formula & system & method & remark & result \\
\hline
amorphous In-Ga-Zn oxide (In:Ga:Zn = 1:1:2) & O atom (bonded to 2 In and 1 Ga; 2.89 Å from the defect) at an O vacancy with one H 2.4 Å away (charge -1; as H on metal; the missing O was bonded to 1 In, 1 Ga and 2 Zn; the metals nearest to the vacant site are Zn at 1.5 Å, Zn at 1.6 Å, In at 2.0 Å, Ga at 3.0 Å and Ga at 3.6 Å) & r²SCAN & such values missed their lab check; a learned potential made the glass; it may ionize in a larger cell; metals trap two of the electrons, and in HSE06 such forms are almost never as stable as charge +1; includes a lasting rearrangement of the glass; the sign means little, as η is near 1 & C_Q (e²qQ/h) of ¹⁷O -4.36 MHz; quadrupolar asymmetry parameter η$_{Q}$ 0.99 \\
a-In–Ga–Zn–O with cation ratio In:Ga:Zn = 3:2:1 & O atom (bonded to 3 In and 1 Ga at 1.98 to 2.29 Å), quenched sample no. 3, free of defects & r2SCAN with semicore states & such values missed their lab check; a learned potential made the glass & C_Q (e²qQ/h) of ¹⁷O 3.22 MHz \\
amorphous gallium zinc oxide with an atomic Ga:Zn ratio of 1:2 & O atom (bonded to 1 Ga and 3 Zn; 2.87 Å from the defect) at an O vacancy holding one H (charge +1; as H on metal; the missing O was bonded to 1 Ga and 2 Zn; nearest metals Ga at 1.7 Å, Zn at 2.0 Å, Zn at 2.1 Å, Ga at 3.0 Å and Zn at 3.4 Å) & LAK on r2SCAN geometries & such values missed their lab check; a learned potential made the glass & C_Q (e²qQ/h) of ¹⁷O -2.50 MHz \\
amorphous Ga-Zn oxide (Ga:Zn = 1:5) & O atom (bonded to 4 Zn; 3.99 Å from the defect) at an O vacancy holding one H (charge -1; as H on metal; the missing O was bonded to 5 Zn; nearest metals Zn at 2.0 Å, Zn at 2.0 Å, Zn at 2.2 Å, Zn at 2.4 Å and Zn at 2.5 Å) & r²SCAN & such values missed their lab check; a learned potential made the glass; it may ionize in a larger cell; metals trap two of the electrons, and in HSE06 such forms are almost never as stable as charge +1 & C_Q (e²qQ/h) of ¹⁷O 2.23 MHz; quadrupolar asymmetry parameter η$_{Q}$ 0.16 \\